ilmenite-type CdO3Sn by G0W0 with spin-orbit coupling -> calculated E_gap 3.08 eV; vs measured: band gap 3.07 eV (ilmenite)
Al2PSiSr (P3m1) by r2SCAN meta-GGA -> calculated E_gap 0.00 eV
Tl2(OH)Br (P21/m) by G0W0 with spin-orbit coupling -> calculated E_gap 2.91 eV
BiS4SbTl2 (Cm) by r2SCAN meta-GGA -> calculated E_gap 0.67 eV